compound  method  remark  result
amorphous Sn50Si30Hf14In6 oxide  r2SCAN+rVV10  a learned potential made the glass  volumetric mass density 5.554 g/cc; Young's modulus (Y) 98.4 GPa; average coordination number of the cations 5.24; average bond length d$_{avg}$ 1.973 Å; formation energy per atom (E$_{form}$) -2.34 eV atom⁻¹
non-crystalline S$_{82}$Ge$_{9}$Si$_{9}$  a learned potential  -  volumetric mass density 2.017 g/cc; number density 34.36 atoms/nm³; mean number of nearest neighbours per atom 2.365
non-crystalline ZrO$_{2}$-Al$_{2}$O$_{3}$-Ta$_{2}$O$_{5}$ (19.6 mol% Al$_{2}$O$_{3}$ and 15.5 mol% Ta$_{2}$O$_{5}$, balance ZrO$_{2}$)  r2SCAN+rVV10  a learned potential made the glass  volumetric mass density 5.739 g/cc; Young's modulus (Y) 131 GPa; average coordination number of the cations 5.86; average bond length d$_{avg}$ 2.029 Å; formation energy per atom (E$_{form}$) -3.38 eV atom⁻¹
non-crystalline ZrO$_{2}$-TiO$_{2}$ (42 mol% TiO$_{2}$, balance ZrO$_{2}$)  r2SCAN+rVV10  a learned potential made the glass  volumetric mass density 4.945 g/cc; Young's modulus (Y) 130 GPa; average coordination number of the cations 6.24; average bond length d$_{avg}$ 2.063 Å; formation energy per atom (E$_{form}$) -3.51 eV atom⁻¹
non-crystalline Ti$_{0.1}$Te$_{0.9}$O$_{2}$  r2SCAN+rVV10  a learned potential made the glass  volumetric mass density 5.296 g/cc; Young's modulus (Y) 43.1 GPa; average coordination number of the cations 4.15; average bond length d$_{avg}$ 1.951 Å; formation energy per atom (E$_{form}$) -1.30 eV atom⁻¹
non-crystalline HfO$_{2}$-Al$_{2}$O$_{3}$-ZrO$_{2}$ (34.5 mol% ZrO$_{2}$ and 19 mol% Al$_{2}$O$_{3}$, balance HfO$_{2}$)  r2SCAN+rVV10  a learned potential made the glass  volumetric mass density 6.630 g/cc; Young's modulus (Y) 141 GPa; average coordination number of the cations 5.87; average bond length d$_{avg}$ 2.042 Å; formation energy per atom (E$_{form}$) -3.55 eV atom⁻¹
non-crystalline SnO$_{2}$-In$_{2}$O$_{3}$-WO$_{3}$-ZrO$_{2}$ (20.5 mol% In$_{2}$O$_{3}$, 18.1 mol% WO$_{3}$ and 14.5 mol% ZrO$_{2}$, balance SnO$_{2}$)  r2SCAN+rVV10  a learned potential made the glass  volumetric mass density 6.582 g/cc; Young's modulus (Y) 102 GPa; average coordination number of the cations 5.83; average bond length d$_{avg}$ 2.081 Å; formation energy per atom (E$_{form}$) -2.08 eV atom⁻¹
non-crystalline La$_{2}$O$_{3}$-HfO$_{2}$-Al$_{2}$O$_{3}$-TiO$_{2}$ (21.8 mol% La$_{2}$O$_{3}$, 19.7 mol% TiO$_{2}$ and 19 mol% Al$_{2}$O$_{3}$, balance HfO$_{2}$)  r2SCAN+rVV10  a learned potential made the glass  volumetric mass density 6.125 g/cc; Young's modulus (Y) 104 GPa; average coordination number of the cations 5.87; average bond length d$_{avg}$ 2.168 Å; formation energy per atom (E$_{form}$) -3.58 eV atom⁻¹
non-crystalline Te$_{36}$Sb$_{27}$As$_{22}$Sn$_{15}$  r2SCAN+rVV10  a learned potential made the glass  volumetric mass density 5.906 g/cc; Young's modulus (Y) 27.6 GPa; mean number of nearest neighbours 2.93; average bond length d$_{avg}$ 2.832 Å; formation energy per atom (E$_{form}$) 0.00396 eV atom⁻¹
amorphous Sn78Ge22 oxide  r2SCAN+rVV10  a learned potential made the glass  volumetric mass density 6.157 g/cc; Young's modulus (Y) 107 GPa; average coordination number of the cations 5.65; average bond length d$_{avg}$ 2.023 Å; formation energy per atom (E$_{form}$) -1.71 eV atom⁻¹
amorphous La84Hf11Zr5 oxide  r2SCAN+rVV10  a learned potential made the glass  volumetric mass density 6.588 g/cc; Young's modulus (Y) 85.9 GPa; average coordination number of the cations 6.46; average bond length d$_{avg}$ 2.411 Å; formation energy per atom (E$_{form}$) -3.70 eV atom⁻¹
non-crystalline S$_{77}$Ge$_{15}$Te$_{8}$  r2SCAN+rVV10  a learned potential made the glass  volumetric mass density 2.679 g/cc; Young's modulus (Y) 11.9 GPa; mean number of nearest neighbours 2.30; average bond length d$_{avg}$ 2.206 Å; formation energy per atom (E$_{form}$) -0.0703 eV atom⁻¹
non-crystalline Se$_{55}$Sb$_{23}$Te$_{22}$  r2SCAN+rVV10  a learned potential made the glass  volumetric mass density 5.280 g/cc; Young's modulus (Y) 19.5 GPa; average bond length d$_{avg}$ 2.647 Å; formation energy per atom (E$_{form}$) -0.0593 eV atom⁻¹
amorphous Fe45Co31B24  DFT-r2SCAN  a learned potential made the glass  volumetric mass density 7.662 g/cc; mean number of nearest neighbours 12.2; average bond length d$_{avg}$ 2.422 Å; formation energy per atom (E$_{form}$) -0.0151 eV atom⁻¹
amorphous Zr79Hf21 oxide  r2SCAN+rVV10  a learned potential made the glass  volumetric mass density 6.322 g/cc; Young's modulus (Y) 140 GPa; average coordination number of the cations 6.56; average bond length d$_{avg}$ 2.124 Å; formation energy per atom (E$_{form}$) -3.67 eV atom⁻¹
non-crystalline Si$_{0.61}$La$_{0.34}$Al$_{0.05}$O$_{1.34}$N$_{0.31}$  r2SCAN+rVV10  a learned potential made the glass  volumetric mass density 4.188 g/cc; Young's modulus (Y) 91.6 GPa; average coordination number of the cations 5.07; average bond length d$_{avg}$ 2.087 Å; formation energy per atom (E$_{form}$) -2.91 eV atom⁻¹
non-crystalline Se$_{41}$Si$_{33}$Ge$_{26}$  r2SCAN+rVV10  a learned potential made the glass  volumetric mass density 3.922 g/cc; Young's modulus (Y) 43.5 GPa; mean number of nearest neighbours 3.18; average bond length d$_{avg}$ 2.386 Å; formation energy per atom (E$_{form}$) -0.114 eV atom⁻¹
non-crystalline SnO$_{2}$-In$_{2}$O$_{3}$-Ga$_{2}$O$_{3}$-ZnO (20.6 mol% ZnO, 15.5 mol% In$_{2}$O$_{3}$ and 13.5 mol% Ga$_{2}$O$_{3}$, balance SnO$_{2}$)  r2SCAN+rVV10  a learned potential made the glass  volumetric mass density 6.277 g/cc; Young's modulus (Y) 115 GPa; average coordination number of the cations 5.32; average bond length d$_{avg}$ 2.051 Å; formation energy per atom (E$_{form}$) -1.79 eV atom⁻¹
amorphous Co71B17Mo12  DFT-r2SCAN  a learned potential made the glass  volumetric mass density 8.690 g/cc; mean number of nearest neighbours 12.2; average bond length d$_{avg}$ 2.465 Å; formation energy per atom (E$_{form}$) 0.0928 eV atom⁻¹
non-crystalline Sb$_{54}$Se$_{46}$  r2SCAN+rVV10  a learned potential made the glass  volumetric mass density 5.579 g/cc; Young's modulus (Y) 25.1 GPa; mean number of nearest neighbours 2.78; average bond length d$_{avg}$ 2.735 Å; formation energy per atom (E$_{form}$) -0.102 eV atom⁻¹
non-crystalline Te$_{59}$In$_{20}$Ge$_{12}$As$_{9}$  r2SCAN+rVV10  a learned potential made the glass  volumetric mass density 5.593 g/cc; Young's modulus (Y) 25.2 GPa; mean number of nearest neighbours 3.01; average bond length d$_{avg}$ 2.776 Å; formation energy per atom (E$_{form}$) -0.125 eV atom⁻¹
non-crystalline La$_{0.44}$Si$_{0.36}$Ta$_{0.13}$Al$_{0.07}$O$_{1.68}$N$_{0.09}$  a learned potential  -  volumetric mass density 5.141 g/cc; number density 68.63 atoms/nm³; average coordination number of the cations 5.721
amorphous Co74B13Ta13  DFT-r2SCAN  a learned potential made the glass  volumetric mass density 10.33 g/cc; mean number of nearest neighbours 12.2; average bond length d$_{avg}$ 2.498 Å; formation energy per atom (E$_{form}$) 0.0178 eV atom⁻¹
non-crystalline Hf$_{0.57}$Al$_{0.26}$Ba$_{0.17}$O$_{1.48}$N$_{0.15}$  r2SCAN+rVV10  a learned potential made the glass  volumetric mass density 7.066 g/cc; Young's modulus (Y) 101 GPa; average coordination number of the cations 5.77; average bond length d$_{avg}$ 2.202 Å; formation energy per atom (E$_{form}$) -3.33 eV atom⁻¹
a-Co$_{65}$B$_{24}$P$_{6}$Fe$_{5}$  DFT-r2SCAN  a learned potential made the glass  volumetric mass density 7.911 g/cc; mean number of nearest neighbours 11.9; average bond length d$_{avg}$ 2.375 Å; formation energy per atom (E$_{form}$) -0.0559 eV atom⁻¹
non-crystalline La$_{2}$O$_{3}$-ZrO$_{2}$ (47.3 mol% ZrO$_{2}$, balance La$_{2}$O$_{3}$)  r2SCAN+rVV10  a learned potential made the glass  volumetric mass density 5.933 g/cc; Young's modulus (Y) 88.7 GPa; average coordination number of the cations 6.42; average bond length d$_{avg}$ 2.365 Å; formation energy per atom (E$_{form}$) -3.70 eV atom⁻¹
non-crystalline Se$_{46}$Sb$_{30}$Te$_{24}$  r2SCAN+rVV10  a learned potential made the glass  volumetric mass density 5.358 g/cc; Young's modulus (Y) 19.6 GPa; average bond length d$_{avg}$ 2.692 Å; formation energy per atom (E$_{form}$) -0.0938 eV atom⁻¹
non-crystalline In$_{0.54}$Sn$_{0.32}$Ga$_{0.14}$O$_{1.66}$  r2SCAN+rVV10  a learned potential made the glass  volumetric mass density 6.626 g/cc; Young's modulus (Y) 123 GPa; average coordination number of the cations 5.65; average bond length d$_{avg}$ 2.102 Å; formation energy per atom (E$_{form}$) -1.82 eV atom⁻¹
amorphous La73Hf27 oxynitride with 6% N  r2SCAN+rVV10  a learned potential made the glass  volumetric mass density 7.015 g/cc; Young's modulus (Y) 94.6 GPa; average coordination number of the cations 6.40; average bond length d$_{avg}$ 2.378 Å; formation energy per atom (E$_{form}$) -3.58 eV atom⁻¹
non-crystalline BaO-doped ZrO$_{2}$ (11 mol% BaO)  r2SCAN+rVV10  a learned potential made the glass  volumetric mass density 5.390 g/cc; Young's modulus (Y) 110 GPa; average coordination number of the cations 6.68; average bond length d$_{avg}$ 2.224 Å; formation energy per atom (E$_{form}$) -3.63 eV atom⁻¹
amorphous La46Al35Hf19 oxynitride with 40% N  r2SCAN+rVV10  a learned potential made the glass  volumetric mass density 5.964 g/cc; Young's modulus (Y) 95.5 GPa; average coordination number of the cations 5.30; average bond length d$_{avg}$ 2.255 Å; formation energy per atom (E$_{form}$) -2.68 eV atom⁻¹
non-crystalline Al$_{2}$O$_{3}$-Y$_{2}$O$_{3}$-SiO$_{2}$ (25.7 mol% Y$_{2}$O$_{3}$ and 23 mol% SiO$_{2}$, balance Al$_{2}$O$_{3}$)  r2SCAN+rVV10  a learned potential made the glass  volumetric mass density 3.673 g/cc; Young's modulus (Y) 122 GPa; average coordination number of the cations 4.99; average bond length d$_{avg}$ 1.979 Å; formation energy per atom (E$_{form}$) -3.38 eV atom⁻¹